Calculated properties

Formula; Space group; Method; Volume [Å³/atom]
rhombohedral Zr₅B₃; R3̄m, rhombohedral; DFT-r2SCAN; 16
orthorhombic scandium(III) selenide; Immm, orthorhombic; r2SCAN+rVV10; 24
triclinic Mg₄HfN₄; P1̄, triclinic; DFT-r2SCAN; 12
Si2CO2; P21; r2SCAN+rVV10; 12
orthorhombic TiMoP₂; Imm2, orthorhombic; DFT-r2SCAN; 15
orthorhombic KLaNiN₂; Pnma, orthorhombic; DFT-r2SCAN; 20
tetragonal Ti₄CrMnAl₂; P4̄m2, tetragonal; DFT-r2SCAN; 16
Cs12Pb12B12Se37; P1; r2SCAN+rVV10; 32